First-principles data

Ti$_{2}$MnIn (P4/mmm), indium-site thallium ($\mathrm{Tl_{In}}$), on 1 of 8 sublattice sites / MACE-MPA-0 (machine-learned potential) (remark: doubtful: it relaxed to a cell whose proportions differ from the given one's by over 8%) / substitution energy: 0.61 eV
Al$_{4}$Zr$_{2}$C$_{5}$ (C2/m), zirconium-site scandium ($\mathrm{Sc_{Zr}}$), on 1 of 6 sublattice sites / r²SCAN / substitution energy: 0.64 eV
Mn$_{2}$CoGe (F$\bar{4}$3m), cobalt-site rhodium ($\mathrm{Rh_{Co}}$), on 1 of 8 sublattice sites / MACE-MPA-0 (machine-learned potential) / substitution energy: -0.12 eV
alpha-Ga2O3 (R-3c), W substituting for Ga, 1 in 16 / r²SCAN / substitution energy: 3.02 eV
ordered Mg$_{0.25}$Hg$_{0.75}$Se$_{0.25}$Te$_{0.75}$ (R3m), tellurium-site sulfur ($\mathrm{S_{Te}}$) (next to 1 Hg and 3 Mg), on 1 of 12 sublattice sites / HSE06 (remark: doubtful: it includes the strain energy of another functional's geometry) / substitution energy: -0.52 eV
Rb$_{2}$Ag$_{2}$GeS$_{4}$ (C2/c), silver-site calcium ($\mathrm{Ca_{Ag}}$) (site 1 of 2), on 1 of 8 sublattice sites / optPBE-vdW (remark: doubtful: it includes the strain energy of another functional's geometry) / substitution energy: -2.09 eV
Sn$_{3}$PtS$_{7}$Te (R3m), platinum-site niobium ($\mathrm{Nb_{Pt}}$), on 1 of 4 sublattice sites / SevenNet-0 (machine-learned potential) / substitution energy: -2.37 eV
NbAu$_{2}$ (I4/mmm), niobium-site hafnium ($\mathrm{Hf_{Nb}}$), on 1 of 9 sublattice sites / HSE06 / substitution energy: -1.12 eV